compound	symmetry	functional	result
Hf4ZnC2P	P-6m2	PBEsol	C33 235.9 GPa; C44 68.04 GPa; ν_H 0.272; longitudinal wave velocity of the polycrystalline aggregate 4.788 km/s; polycrystalline shear wave velocity 2.680 km/s; Debye temperature from elastic wave velocities 357.0 K
HgZn3Se4	P3m1	PBEsol	C33 116.2 GPa; C44 19.55 GPa; ν_H 0.329; longitudinal wave velocity of the polycrystalline aggregate 3.821 km/s; polycrystalline shear wave velocity 1.927 km/s; Debye temperature from elastic wave velocities 223.4 K
dimanganese nitride (Mn2N)	P63/mmc, No. 194	HISS	C33 762.2 GPa; C44 181.2 GPa; ν_H 0.202; longitudinal wave velocity of the polycrystalline aggregate 8.360 km/s; polycrystalline shear wave velocity 5.112 km/s; Debye temperature from elastic wave velocities 820.5 K
CsNa2LaBr6	R3, No. 146	PBEsol	C33 18.37 GPa; C44 5.32 GPa; ν_H 0.341; longitudinal wave velocity of the polycrystalline aggregate 2.248 km/s; polycrystalline shear wave velocity 1.103 km/s; Debye temperature from elastic wave velocities 112.5 K
WTaRh6	P-6m2, No. 187	PBEsol	C33 586.2 GPa; C44 136.7 GPa; ν_H 0.281; longitudinal wave velocity of the polycrystalline aggregate 5.967 km/s; polycrystalline shear wave velocity 3.291 km/s; Debye temperature from elastic wave velocities 452.7 K
LiSnAs	P3m1, No. 156	vdW-DF-C09	C33 19.78 GPa; C44 11.39 GPa; ν_H 0.257
Zr2VMoGa2	P-4m2	HSE06	C33 299.7 GPa; C44 97.47 GPa; ν_H 0.328
NbCr2C2	R-3m, No. 166	PBEsol	C33 435.5 GPa; C44 56.53 GPa; ν_H 0.325; longitudinal wave velocity of the polycrystalline aggregate 7.509 km/s; polycrystalline shear wave velocity 3.822 km/s; Debye temperature from elastic wave velocities 586.2 K
YHfPt4Ga2	P-6m2	PBEsol	C33 241.4 GPa; C44 55.46 GPa; ν_H 0.345; longitudinal wave velocity of the polycrystalline aggregate 4.153 km/s; polycrystalline shear wave velocity 2.020 km/s; Debye temperature from elastic wave velocities 260.0 K
BeHgMg2S4	R3m, No. 160	B3LYP	C33 128.9 GPa; C44 19.72 GPa; ν_H 0.351; longitudinal wave velocity of the polycrystalline aggregate 4.836 km/s; polycrystalline shear wave velocity 2.319 km/s; Debye temperature from elastic wave velocities 277.2 K
Cd2Sn2SeTe3	R3m	r2SCAN	C33 75.17 GPa; C44 25.98 GPa; ν_H 0.303; longitudinal wave velocity of the polycrystalline aggregate 3.506 km/s; polycrystalline shear wave velocity 1.863 km/s; Debye temperature from elastic wave velocities 202.2 K
CsKLiSb	R3m, No. 160	PBEsol	C33 5.42 GPa; C44 3.27 GPa; ν_H 0.231; longitudinal wave velocity of the polycrystalline aggregate 2.168 km/s; polycrystalline shear wave velocity 1.282 km/s; Debye temperature from elastic wave velocities 123.0 K
Pb6S5Se	P-3m1, No. 164	PBEsol	C33 84.28 GPa; C44 50.13 GPa; ν_H 0.266; longitudinal wave velocity of the polycrystalline aggregate 3.596 km/s; polycrystalline shear wave velocity 2.030 km/s; Debye temperature from elastic wave velocities 226.6 K
Sc3AlO	P63/mmc	PBEsol	C33 206.9 GPa; C44 56.05 GPa; ν_H 0.220; longitudinal wave velocity of the polycrystalline aggregate 7.168 km/s; polycrystalline shear wave velocity 4.293 km/s; Debye temperature from elastic wave velocities 553.5 K
NbTi2Se6	R-3, No. 148	rVV10	C33 49.36 GPa; C44 13.96 GPa; ν_H 0.242
ScMgAu2	P4/mmm, No. 123	PBEsol	C33 119.6 GPa; C44 52.47 GPa; Drude ħω_p (rms average over x, y and z) 6.375 eV; ħω_p,ab 6.179 eV; Drude plasma energy ħω_p along the c axis 6.749 eV; ρ_0λ averaged over transport directions 9.572 10⁻¹⁶ Ω m²
Ga4PAs2Sb	I-4	LC-ωPBE	C33 142.8 GPa; C44 70.71 GPa; ν_H 0.242; Vickers hardness (empirical model) 8.462 GPa; longitudinal wave velocity of the polycrystalline aggregate 5.520 km/s; polycrystalline shear wave velocity 3.220 km/s
Nb2SnS2Se4	P3m1, No. 156	rVV10	C33 47.54 GPa; C44 12.83 GPa; ν_H 0.253
Mg2InN	P63/mmc	PBEsol	C33 101.9 GPa; C44 4.72 GPa; ν_H 0.332
LaMo2Sn2C	P4/mmm, No. 123	PBEsol	C33 202.9 GPa; C44 73.63 GPa; ν_H 0.274; longitudinal wave velocity of the polycrystalline aggregate 5.441 km/s; polycrystalline shear wave velocity 3.038 km/s; Debye temperature from elastic wave velocities 377.8 K
Ca2AgZn	P4/mmm, No. 123	PBEsol	C33 56.86 GPa; C44 26.44 GPa; Drude ħω_p (rms average over x, y and z) 5.907 eV; ħω_p,ab 5.979 eV; Drude plasma energy ħω_p along the c axis 5.761 eV; ρ_0λ averaged over transport directions 9.970 10⁻¹⁶ Ω m²
ZrW2S2Se4	P-3m1, No. 164	rVV10	C33 52.99 GPa; C44 16.79 GPa; ν_H 0.228
NaCd2GaO4	I-42m	PBEsol	C33 75.44 GPa; C44 42.71 GPa; ν_H 0.382; longitudinal wave velocity of the polycrystalline aggregate 4.501 km/s; polycrystalline shear wave velocity 1.965 km/s; Debye temperature from elastic wave velocities 270.3 K
ScZrV2As2	I4mm, No. 107	PBEsol	C33 288.9 GPa; C44 83.81 GPa; ν_H 0.266; longitudinal wave velocity of the polycrystalline aggregate 6.309 km/s; polycrystalline shear wave velocity 3.565 km/s; Debye temperature from elastic wave velocities 467.5 K